{"compound": "amorphous InGaZnO₄", "system": "O atom (bonded to 2 In and 1 Zn; 1.61 Å from the defect) at interstitial H (charge -1; as a hydroxyl; nearest metals Ga at 2.6 Å, Zn at 2.6 Å, Zn at 2.8 Å, In at 2.9 Å and In at 3.1 Å)", "method": "DFT-r2SCAN", "remark": "such values missed their lab check; a learned potential made the glass; metals trap two of the electrons, and in HSE06 such forms are almost never as stable as charge +1", "oxygen-17 quadrupolar coupling C_Q [MHz]": 3.04, "EFG tensor asymmetry": 0.76}